r2SCAN+rVV10 gives tetragonal Fr4USe5 (#79) an E_f of -1.3 eV per atom. DFT (r2SCAN) predicts that RhPt3Al (Cmcm) has an E_f of -0.5 eV per atom. DFT (r2SCAN) predicts that monoclinic ScMgAg4 (#12) has an E_f of -0.2 eV per atom. DFT (r2SCAN) gives orthorhombic TaIr2 (#65) an E_f of -0.7 eV per atom. r2SCAN+rVV10 predicts that K8P2Po (Immm) has an E_f of -0.6 eV per atom. DFT (r2SCAN) predicts that TiCu2Zn (F-43m) has an E_f of -0.1 eV per atom. DFT (r2SCAN) gives Mg3Au4Ge (R-3m) an E_f of -0.4 eV per atom. r2SCAN+U predicts that Cs3RbPu2Br9 (C2/m) has an E_f of -2.0 eV per atom. r2SCAN+rVV10 gives La5InTe8 (I-4) an E_f of -1.7 eV per atom. DFT (r2SCAN) gives tetragonal K4AgF5 (#87) an E_f of -2.6 eV per atom. r2SCAN+rVV10 gives CsLiZrBr6 (P-31c) an E_f of -1.7 eV per atom. DFT (r2SCAN) gives monoclinic VRhPt (#12) an E_f of -0.5 eV per atom. DFT (r2SCAN) predicts that orthorhombic TaNb6W5 (#71) has an E_f of 0.0 eV per atom. DFT (r2SCAN) gives tetragonal YZr2Al2 (#127) an E_f of -0.4 eV per atom. DFT (r2SCAN) gives orthorhombic V2IrSi (#71) an E_f of -0.6 eV per atom. DFT (r2SCAN) predicts that Ti5Co2Zn4 (Pbam) has an E_f of -0.3 eV per atom. DFT (r2SCAN) predicts that triclinic NiIrSe6 (#2) has an E_f of -0.2 eV per atom. DFT (r2SCAN) gives triclinic LiUO2(PO4) (#2) an E_f of -2.9 eV per atom. r2SCAN+rVV10 predicts that RbNaTlBi (R3m) has an E_f of -0.4 eV per atom. r2SCAN+rVV10 predicts that C2H4F2O6Pb2S2 (C2/c) has an E_f of -1.2 eV per atom. r2SCAN+U gives monoclinic TlPb2CeBr8 (#10) an E_f of -1.4 eV per atom. r2SCAN+rVV10 gives orthorhombic Cu2At3 (#44) an E_f of 0.0 eV per atom. DFT (r2SCAN) gives tetragonal Pd5GaP (#123) an E_f of -0.6 eV per atom. DFT (r2SCAN) gives Ca2Co5Si4 (Fmmm) an E_f of -0.4 eV per atom.